Simulation summary

formula; space group; system; functional; remark; result
In5Al2Sb7; #119; -; PBEsol; -; formation energy -0.08 eV per atom
Co2Al2Si; P-3m1; -; PBEsol+DMFT; -; "highest long-lived on-site d-electron moment in the paramagnetic (PM) phase 0.119 μB; largest instantaneous d-shell magnetic moment 1.313 μB; quasiparticle mass enhancement 1/Z 1.266"
NbPd; #10; -; BLYP; doubtful: it includes the strain energy of another functional's geometry; formation energy -0.25 eV per atom
Ir2HgGa; #131; -; r2SCAN; -; "unit cell dimension a 6.383 angstrom; cell length c 6.146 angstrom; mass per unit volume 17.37 g/cm3; average nearest-neighbour interatomic distance 2.662 angstrom"
AuAgCl6; P312; +1.5% biaxial strain in the (0001) plane; HSE06; -; calculated band-gap energy 1.26 eV
CsK2InBr4; #139; -; HSE06; -; average electron effective mass 0.52 m_e
Co5Si; Cmmm; -; PBEsol+DMFT; -; "highest long-lived on-site d-electron moment in the paramagnetic (PM) phase 0.487 μB; largest instantaneous d-shell magnetic moment 1.513 μB; quasiparticle mass enhancement 1/Z 1.782"
CaFeSb2O6; R3; on the lattice of CaFeBi2O6; OFR2; -; magnetization M 0.40 μB per atom
ReNiSn; #215; at 15 GPa; r2SCAN; -; magnetization M 0.16 μB per atom
W2Mo2Se3Te5; Cm; -; GW (G₀W₀@r2SCAN); -; calculated min. direct gap 1.465 eV
RhNiCu2Al4; #71; -; SevenNet-l3i5 (machine-learned potential); -; B0 139 GPa
SnSTe; #8; -; rVV10; -; calculated band-gap energy 0.00 eV
Mn2CoS2O4; Cm; -0.8% uniaxial strain along [010]; r2SCAN+rVV10; -; cell volume per atom 12.9 A^3/atom
InS; Pnnm; +3.38% shear strain between [010] and [100]; r2SCANh; -; "E_onset (α = 10 μm⁻¹) 2.794 eV; reflectance R at λ = 589 nm 24.93 %; refractive index at a wavelength of 589 nm 2.994; imaginary part of the refractive index at 589 nm 0.000; refractive index at a wavelength of 193 nm 2.018; imaginary part of the refractive index at 193 nm 2.041"
C6H4BrAsO2; #1; at 2 GPa; r2SCAN+D3(BJ); -; cell volume per atom 11.9 A^3/atom
MnCu4In3; #156; lattice parameters set to AgCu4In3 values; PBEsol; -; calculated band-gap energy 0.00 eV